Simulation summary

Task: estimate the r2SCAN meta-GGA result for intermetallic BaRh₂GaSn (space group #107).
Answer: mean atomic volume 22.7 Å³ per atom

Q: What does r²SCAN+rVV10 give for C₁₆H₁₃FN₂O₂ (space group #2)?
A: The mean atomic volume is 9.6 Å³ per atom.

Q: What does r2SCAN meta-GGA give for hafnium manganese silicide (Hf₂MnSi₂) (space group #127)?
A: The mean atomic volume is 16.3 Å³ per atom.

Q: What does r²SCAN+U+rVV10 give for C₁₂H₂₄Cl₂N₄NiO₁₈Sr₂ (space group #2)?
A: The mean atomic volume is 10.1 Å³ per atom.

Q: What does r²SCAN+rVV10 give for CsThBS4 (space group P21/m)?
A: The mean atomic volume is 24.6 Å³ per atom.

Q: What does r2SCAN meta-GGA give for intermetallic La₂YCo₂ (space group #15)?
A: The mean atomic volume is 25.4 Å³ per atom.

Q: What does r2SCAN meta-GGA give for cesium strontium palladium fluoride (CsSrPdF₆) (space group #74)?
A: The mean atomic volume is 18.3 Å³ per atom.

Task: estimate the r2SCAN meta-GGA result for chromium manganese copper nitride (CrMn₂CuN) (space group #115).
Answer: mean atomic volume 12.1 Å³ per atom

Task: estimate the r2SCAN meta-GGA result for barium oxalate (space group #2).
Answer: mean atomic volume 14.3 Å³ per atom

Q: What does r²SCAN+rVV10 give for RbPuSnI6 (space group P312)?
A: The mean atomic volume is 47.4 Å³ per atom.

Task: estimate the r2SCAN meta-GGA result for intermetallic DyNiIn₂ (space group #63).
Answer: mean atomic volume 20.4 Å³ per atom

Task: estimate the r2SCAN meta-GGA result for thallium titanium tungsten oxide (Tl₂TiW₃O₁₂) (space group #166).
Answer: mean atomic volume 14.9 Å³ per atom

Task: estimate the r2SCAN meta-GGA result for intermetallic Ba₂Pt₄Zn₃Sn (space group #115).
Answer: mean atomic volume 21.5 Å³ per atom

Task: estimate the r²SCAN+rVV10 result for C₂₆H₂₇NO₄ (space group #1).
Answer: mean atomic volume 9.0 Å³ per atom

Q: What does r2SCAN meta-GGA give for intermetallic Ti₈TaNb₂ (space group #12)?
A: The mean atomic volume is 17.6 Å³ per atom.

Task: estimate the r2SCAN meta-GGA result for EuSnSbO6 (space group P312).
Answer: mean atomic volume 13.5 Å³ per atom